Computed values

ωB97X-D3(BJ) predicts that gaseous In(allyl)3⁻ (doublet, anion of: tris(allyl)indium) has a shortest In–C bond length (central atom to ligand) of 2.255 Å, a center-to-ligand d_max(In–C) of 3.914 Å and an allyl-In-allyl angle of 86 degrees.

ωB97X-D3(BJ) gives gaseous In(vinyl)3⁺ (doublet, cation of: trivinylindium) a shortest In–C bond length (central atom to ligand) of 2.076 Å, a center-to-ligand d_max(In–C) of 2.464 Å, a smallest C–In–C bond angle of 99 degrees and a maximum C-In-C angle of 162 degrees.

ωB97X-D3(BJ) gives gaseous InMe(nPr)⁻ (singlet, anion of: methyl(propyl)indium) a shortest In–C bond length (central atom to ligand) of 2.291 Å, a center-to-ligand d_max(In–C) of 2.298 Å and a θ(C–In–C) of 94 degrees.

ωB97X-D3(BJ) predicts that gaseous InMe2(O2CH)⁺ (doublet, cation of: (formato)dimethylindium) has a shortest In–C bond length (central atom to ligand) of 2.101 Å, a center-to-ligand d_max(In–C) of 2.477 Å, a distance from central In to ligand O of 2.148 Å, a θ(C–In–C) of 106 degrees, a smallest angle between In–C and In–O bonds at the same In atom of 94 degrees and a largest C–In–O bond angle of 144 degrees.

ωB97X-D3(BJ) gives gaseous InMe2(nBu)⁺ (doublet, cation of: butyldimethylindium) a shortest In–C bond length (central atom to ligand) of 2.098 Å, a center-to-ligand d_max(In–C) of 2.528 Å, a smallest C–In–C bond angle of 99 degrees and a maximum C-In-C angle of 160 degrees.

PBE0-D3(BJ) predicts that gaseous InMe2Et has a smallest In-C interatomic distance, central atom to ligand of 2.166 Å, a longest center-to-ligand In-C distance of 2.176 Å, an IAO atomic charge at the In center of 0.99 e and an atoms-in-molecules (AIM) charge of the central In atom of 1.22 e.

ωB97X-D3(BJ) predicts that gaseous InMe(iPr)⁻ (singlet, anion of: isopropyl(methyl)indium) has a shortest In–C bond length (central atom to ligand) of 2.288 Å, a center-to-ligand d_max(In–C) of 2.306 Å and a θ(C–In–C) of 94 degrees.

ωB97X-D3(BJ) predicts that gaseous InMe2(OAc)⁺ (doublet, cation of: (acetato)dimethylindium) has a shortest In–C bond length (central atom to ligand) of 2.099 Å, a center-to-ligand d_max(In–C) of 2.488 Å, a distance from central In to ligand O of 2.128 Å, a θ(C–In–C) of 105 degrees, a smallest angle between In–C and In–O bonds at the same In atom of 94 degrees and a largest C–In–O bond angle of 144 degrees.

ωB97X-D3(BJ) predicts that gaseous InMeEt (name: ethyl(methyl)indium) has a shortest In–C bond length (central atom to ligand) of 2.187 Å, a center-to-ligand d_max(In–C) of 2.198 Å and a θ(C–In–C) of 116 degrees.

ωB97X-D3(BJ) gives gaseous InMe2(OSiMe3)⁻ (doublet, anion of: dimethyl(trimethylsiloxo)indium) a shortest In–C bond length (central atom to ligand) of 2.210 Å, a center-to-ligand d_max(In–C) of 2.221 Å, a R_In–O of 2.115 Å, a θ(C–In–C) of 113 degrees, a smallest angle between In–C and In–O bonds at the same In atom of 102 degrees and a largest C–In–O bond angle of 104 degrees.

ωB97X-D3(BJ) gives gaseous In(EtCp)Me2 (name: (ethylcyclopentadienyl)dimethylindium) a shortest In–C bond length (central atom to ligand) of 2.126 Å, a center-to-ligand d_max(In–C) of 3.262 Å, a θ(C–In–C) of 132 degrees, a smallest C-In-EtCp angle of 96 degrees and a largest C-In-EtCp angle of 133 degrees.

PBE0-D3(BJ) predicts that gaseous InMe2(CH2SiMe3) has a smallest In-C interatomic distance, central atom to ligand of 2.163 Å, a longest center-to-ligand In-C distance of 2.168 Å, an IAO atomic charge at the In center of 0.98 e and an atoms-in-molecules (AIM) charge of the central In atom of 1.24 e.

ωB97X-D3(BJ) predicts that gaseous InMe2(iPr)⁻ (doublet, anion of: isopropyldimethylindium) has a shortest In–C bond length (central atom to ligand) of 2.230 Å, a center-to-ligand d_max(In–C) of 2.242 Å, a smallest C–In–C bond angle of 106 degrees and a maximum C-In-C angle of 109 degrees.

ωB97X-D3(BJ) gives gaseous InMe2(CH2tBu)⁺ (doublet, cation of: dimethyl(neopentyl)indium) a shortest In–C bond length (central atom to ligand) of 2.097 Å, a center-to-ligand d_max(In–C) of 2.512 Å, a smallest C–In–C bond angle of 98 degrees and a maximum C-In-C angle of 159 degrees.

ωB97X-D3(BJ) predicts that gaseous In(allyl)Me (name: (allyl)(methyl)indium) has a shortest In–C bond length (central atom to ligand) of 2.185 Å, a center-to-ligand d_max(In–C) of 3.627 Å and a C-In-allyl angle of 101 degrees.

ωB97X-D3(BJ) gives gaseous InMe(CF3) (name: methyl(trifluoromethyl)indium) a shortest In–C bond length (central atom to ligand) of 2.175 Å, a center-to-ligand d_max(In–C) of 2.262 Å and a θ(C–In–C) of 113 degrees.